With r²SCAN, we obtain for AuCdSn [F-43m] a ρ of 10.11 g/cm³, an energy relative to competing phases of -43 meV per atom, an atomization energy per atom of 2.78 eV atom⁻¹ and a Fermi-level density of states of 0.29 per eV per atom.

With r2SCAN+rVV10, we obtain for NaAgAl<sub>2</sub>S<sub>4</sub> [Pc] a ρ of 2.97 g/cm³, an energy relative to competing phases of 15 meV per atom and an atomization energy per atom of 4.15 eV atom⁻¹.

Calculations on Tl2Mn(H2P2O7)2(O2) [C2/m] with r2SCAN+U yield a ρ of 3.92 g/cm³, an energy relative to competing phases of 88 meV per atom and a Fermi-level density of states of 0.15 per eV per atom.

Calculations on Ca<sub>4</sub>Cu<sub>3</sub>Zn<sub>2</sub>P<sub>5</sub> [P6<sub>3</sub>/mmc] with r²SCAN yield a ρ of 4.07 g/cm³, an energy relative to competing phases of 0 meV per atom and an atomization energy per atom of 3.79 eV atom⁻¹.

With GGA-PBE, we obtain for Ta<sub>2</sub>CTe<sub>2</sub> [P-3m1] a ρ of 9.91 g/cm³, an atomization energy per atom of 6.27 eV atom⁻¹ and a Fermi-level density of states of 0.20 per eV per atom.

With r²SCAN, we obtain for MnInSn [P4/nmm] a ρ of 7.23 g/cm³, an energy relative to competing phases of -9 meV per atom, an atomization energy per atom of 3.01 eV atom⁻¹ and a Fermi-level density of states of 0.37 per eV per atom.

Calculations on FeNiSi<sub>2</sub> [P2<sub>1</sub>] with r²SCAN yield a ρ of 6.59 g/cm³, an energy relative to competing phases of -4 meV per atom, an atomization energy per atom of 5.05 eV atom⁻¹ and a Fermi-level density of states of 0.10 per eV per atom.

Calculations on Ni2Ta9S6 [P-62m] with r2SCAN+rVV10 yield a ρ of 10.78 g/cm³, an energy relative to competing phases of -18 meV per atom, an atomization energy per atom of 6.93 eV atom⁻¹ and a Fermi-level density of states of 0.33 per eV per atom.

With r²SCAN, we obtain for double perovskite Ca<sub>2</sub>InTaO<sub>6</sub> a ρ of 6.28 g/cm³, an energy relative to competing phases of -12 meV per atom and an atomization energy per atom of 6.14 eV atom⁻¹.

With r2SCAN+rVV10, we obtain for CsReCl<sub>4</sub> [P4/mmm] a ρ of 3.33 g/cm³, an energy relative to competing phases of 108 meV per atom and an atomization energy per atom of 3.72 eV atom⁻¹.

Calculations on Ba2Mn2CuGaP4 [P42/nmc] with r²SCAN yield a ρ of 5.11 g/cm³, an energy relative to competing phases of 23 meV per atom, an atomization energy per atom of 3.96 eV atom⁻¹ and a Fermi-level density of states of 0.05 per eV per atom.

With GGA-PBE, we obtain for Ge<sub>2</sub>SiO<sub>6</sub> [I-42d] a ρ of 3.07 g/cm³, an energy relative to competing phases of 12 meV per atom and an atomization energy per atom of 5.40 eV atom⁻¹.

Calculations on La2CuO4 [Cmce] with r2SCAN+rVV10 yield a ρ of 7.16 g/cm³, an energy relative to competing phases of 15 meV per atom and an atomization energy per atom of 6.34 eV atom⁻¹. Experimentally, La2CuO4 (Cmce) has a density of 7.03 g/cm³ (single crystal, annealed in N2).

Calculations on AgBeBO<sub>3</sub> [P1] with r2SCAN+rVV10 yield a ρ of 5.01 g/cm³ and an atomization energy per atom of 5.69 eV atom⁻¹.

With r²SCAN, we obtain for LuCuSe<sub>2</sub> [P-42<sub>1</sub>m] a ρ of 7.47 g/cm³, an energy relative to competing phases of 47 meV per atom and an atomization energy per atom of 4.64 eV atom⁻¹. Measurements on LuCuSe2 (trigonal, P-3) find a density of 7.35 g/cm³ (X-ray).

Calculations on Li<sub>2</sub>PtIn [F-43m] with r²SCAN yield a ρ of 8.49 g/cm³, an energy relative to competing phases of -48 meV per atom, an atomization energy per atom of 3.44 eV atom⁻¹ and a Fermi-level density of states of 0.34 per eV per atom.